Simulation summary

[PBE0] InB₅N₆ [P-62m]: theoretical band gap = 5.25 eV